Calculated properties

Crystal, System, Theory, Remark, Result
ZnO in the P63mc structure containing 5.9×10²⁰ vanadium impurities per cubic centimeter on 1.39% of the zinc lattice positions, "neutral dopants in a periodic supercell, undoped r2SCAN lattice parameters, without SOC", r2SCAN, not checked against measurements, Fermi level relative to the conduction band minimum 0.850 eV
Ni(100) with adsorbed CO and no other surface species or termination layer, "molecular adsorption, coverage 1.04 nm⁻²", r2SCAN+rVV10, this method missed its lab check, "energy of adsorption, negative when adsorption is favorable -2.15 eV"
aqueous cleavage of the Si-Sb bond of SiH2(OH)-SbH2 (a cluster model of antimony-doped silicon) by water (helped by NH3), "3 added explicit waters, c(etchant) = 1 mol/L, along the associative path", LC-ωPBE-D3(BJ)/SMD//B3LYP-D4, this method missed its lab check, "relative free energy of the product complex (PC) at 25 °C, with the sum of the isolated reactants set to zero -43.6 kJ/mol"
"H3PO4 cleavage of the Si-O bond of Si(CH2Cl)(CH3)2-OSiH3, a cluster model of a silylated oxide or low-k film, in water", "adduct-free direct pathway, 1 M etchant, 3 added explicit waters", ωB97M-V/C-PCM//B3LYP-D4, this method missed its lab check; the change with temperature is unreliable, "log₁₀(k_TST/s⁻¹) per bond (80 °C, [etchant] = 1 M) -4.8; log₁₀(k_TST/s⁻¹) per bond (160 °C, [etchant] = 1 M) -3.4"
CdTe (F-43m) with Cl on 3.12% of the Te sites (4.5×10²⁰ cm⁻³), "periodic array of neutral dopants, at the undoped r2SCAN+rVV10 lattice, no spin-orbit coupling", LAK on r2SCAN geometries, the same calculation in HSE06 missed its lab check, "increase in the optical gap ΔE_g,opt (undoped host, rigid bands, equal electron density) 1.079 eV; electron effective mass from the plasma frequency (undoped host, rigid bands, same n) 0.356 mₑ; unscreened plasma frequency ħω_p (rigid-band model of the undoped host, same electron density) 1.32 eV"
Ir(EtCp)(COD)/O2 thermal ALD process for Ir on Ir(100), "doses: 10 Pa for 2 s then 100 Pa for 10 s, with 5 s purges, cod: 1,5-cyclooctadiene", a mean-field microkinetic model on rev-vdW-DF2 (worse than guessing on published processes), "this model missed its lab check; the model has no sink for the precursor's carbon, so any that stays limits growth; rests on which adsorbates are assumed to crowd each other; the precursor may go on decomposing, so the real window may end far lower; the film may be impure", minimum ALD-window substrate temperature (50–400 °C scanned) 225 °C
BH2 adsorbate on Mo(110) precovered with acetylacetonate (acac) at an areal density of 2.3 nm⁻², "1.75 nm² cell, acac: acetylacetonate", rev-vdW-DF2, "the layer rearranges into a higher form than its reference, and a lower one may exist; the layer has a lower arrangement that the search missed", nearest-neighbour B_ads–Mo_surf distance 2.15 Å; nearest-neighbour H_ads–Mo_surf distance 2.10 Å; longest boron-hydrogen bond length in the adsorbate 1.25 Å
V_O near the a-Y2O3/a-SiO2 interface, "3.7 Å deep in amorphous Y2O3 measured from interface 1, site bonded to 3 Y atoms, Fermi level at its own VBM, O2 molecules as reservoir", HISS, one site in one model; a lower structure may be missing; not checked against measurements, ΔH_f (q = +2) -2.32 eV